* TaNbGaC (P-6m2): r2SCAN intraband plasma frequency 4.70 eV, root-mean-square Fermi velocity 5.52 ×10⁵ m/s, ρ_0λ product 13.5 ×10⁻¹⁶ Ω m², plasma frequency along the direction where it is lowest 2.71 eV, maximum Drude plasma frequency 5.43 eV, ρλ product along the best axis 10.5 ×10⁻¹⁶ Ω m²
* Ag6SnBi (#25): r2SCAN intraband plasma frequency 4.88 eV, root-mean-square Fermi velocity 8.63 ×10⁵ m/s, ρ_0λ product 18.6 ×10⁻¹⁶ Ω m², plasma frequency along the direction where it is lowest 4.54 eV, maximum Drude plasma frequency 5.46 eV, ρλ product along the best axis 16.1 ×10⁻¹⁶ Ω m²
* YbAs (Fm-3m): r2SCAN intraband plasma frequency 3.39 eV, root-mean-square Fermi velocity 1.99 ×10⁵ m/s, ρ_0λ product 11.7 ×10⁻¹⁶ Ω m²
* Mn3Rh4Ge (#139): r2SCAN intraband plasma frequency 3.76 eV, root-mean-square Fermi velocity 3.81 ×10⁵ m/s, ρ_0λ product 15.9 ×10⁻¹⁶ Ω m², plasma frequency along the direction where it is lowest 3.48 eV, maximum Drude plasma frequency 3.89 eV, ρλ product along the best axis 15.6 ×10⁻¹⁶ Ω m²
* Ni9Zn2Ge (#123): r2SCAN intraband plasma frequency 3.90 eV, root-mean-square Fermi velocity 3.24 ×10⁵ m/s, ρ_0λ product 12.3 ×10⁻¹⁶ Ω m², plasma frequency along the direction where it is lowest 3.46 eV, maximum Drude plasma frequency 4.10 eV, ρλ product along the best axis 11.0 ×10⁻¹⁶ Ω m²
* MgHfAuIn (#99): r2SCAN intraband plasma frequency 4.71 eV, root-mean-square Fermi velocity 5.96 ×10⁵ m/s, ρ_0λ product 14.1 ×10⁻¹⁶ Ω m², plasma frequency along the direction where it is lowest 4.53 eV, maximum Drude plasma frequency 5.06 eV, ρλ product along the best axis 13.9 ×10⁻¹⁶ Ω m²
* Sc4ZrN5 (#71): r2SCAN intraband plasma frequency 4.23 eV, root-mean-square Fermi velocity 7.54 ×10⁵ m/s, ρ_0λ product 21.3 ×10⁻¹⁶ Ω m², plasma frequency along the direction where it is lowest 3.64 eV, maximum Drude plasma frequency 4.57 eV, ρλ product along the best axis 18.5 ×10⁻¹⁶ Ω m²
* Pt2AgZn (R-3m): r2SCAN intraband plasma frequency 7.28 eV, root-mean-square Fermi velocity 8.43 ×10⁵ m/s, ρ_0λ product 8.41 ×10⁻¹⁶ Ω m², plasma frequency along the direction where it is lowest 6.94 eV, maximum Drude plasma frequency 7.45 eV, ρλ product along the best axis 7.37 ×10⁻¹⁶ Ω m²
* NbRh4Ga3 (#51): r2SCAN intraband plasma frequency 3.05 eV, root-mean-square Fermi velocity 3.01 ×10⁵ m/s, ρ_0λ product 18.2 ×10⁻¹⁶ Ω m², plasma frequency along the direction where it is lowest 1.78 eV, maximum Drude plasma frequency 3.76 eV, ρλ product along the best axis 12.5 ×10⁻¹⁶ Ω m²
* GaZr6N4 (#63): r2SCAN intraband plasma frequency 3.51 eV, root-mean-square Fermi velocity 3.93 ×10⁵ m/s, ρ_0λ product 17.2 ×10⁻¹⁶ Ω m², plasma frequency along the direction where it is lowest 2.59 eV, maximum Drude plasma frequency 4.15 eV, ρλ product along the best axis 12.7 ×10⁻¹⁶ Ω m²
* Sc3TiSb4 (#65): r2SCAN intraband plasma frequency 1.96 eV, root-mean-square Fermi velocity 3.90 ×10⁵ m/s, ρ_0λ product 53.2 ×10⁻¹⁶ Ω m², plasma frequency along the direction where it is lowest 1.69 eV, maximum Drude plasma frequency 2.22 eV, ρλ product along the best axis 39.8 ×10⁻¹⁶ Ω m²
* CaRh2Zn3 (#191): r2SCAN intraband plasma frequency 3.83 eV, root-mean-square Fermi velocity 5.56 ×10⁵ m/s, ρ_0λ product 20.3 ×10⁻¹⁶ Ω m², plasma frequency along the direction where it is lowest 2.47 eV, maximum Drude plasma frequency 5.64 eV, ρλ product along the best axis 10.6 ×10⁻¹⁶ Ω m²